Calculations on hexagonal FeSiTi in P6₃/mmc (cell parameters taken from TiFeGe) with GGA-PBEsol yield a mean nearest-neighbour (NN) spacing of 2.467 Å and a mean bond length between the Si site and its 11 nearest neighbours of 2.615 Å.
Calculations on CaCrO2 in P4/mmm with TPSS (remark: not the ground state; doubtful) yield a degree of spin polarisation around E_F of 73.59 %.
Calculations on tetragonal RhTi₂ in I4/mmm (at 5 GPa) with GGA-PBEsol yield a volume per atom of 14.5 A^3/atom.
Calculations on hexagonal As₂CoW in P6₃/mmc with GGA-PBEsol yield an electronic density of states near the Fermi level (within about 0.2 eV) of 0.507 states/eV per atom, a Hill shear modulus of 106.1 GPa, an aggregate Young's modulus Y (VRH) of 270.9 GPa, an elastic stiffness c11 of 293.8 GPa, an elastic stiffness c12 of 135.0 GPa and an elastic stiffness c13 of 153.8 GPa.
With PET-OMAD-S+D3(BJ) (machine-learned potential), we obtain for orthorhombic HgMgTe₄Zn₂ in Aem2 a bulk modulus B_0 of 48 GPa.
Calculations on Hf6CrOsRu4 in Immm with GGA-PBEsol yield a magnetization M of 0.08 μB/atom.
Calculations on rhombohedral Au₂PdY₄Zn in R-3m (-1% axial strain in the [11-20] direction) with GGA-PBEsol yield a volume per atom of 21.8 A^3/atom.
Calculations on tetragonal Pd₄W in I4/m with SevenNet-l3i5 (machine-learned potential) yield a bulk modulus B_0 of 201 GPa.
Calculations on tetragonal AsMnMo in P4/nmm with GGA-PBEsol yield a volume per atom of 15.3 A^3/atom.
With HSE06+D3, we obtain for orthorhombic C₂Cl₄N₃P in Cmcm (at 1.5 GPa) a calculated bandgap energy of 4.78 eV.
Calculations on FeZn2InN in P4/mmm with AM05 (remark: not the ground state) yield an electronic density of states near the Fermi level (within about 0.2 eV) of 0.522 states/eV per atom, a degree of spin polarisation around E_F of 14.64 % and a maximum spin magnetic moment on a single atom of 0.690 μ_B.
With SOGGA11, we obtain for rhombohedral Mn₂Ni₃ in R-3m ((10-10)-plane biaxial strain: -3.6%) a calculated bandgap energy of 0.00 eV.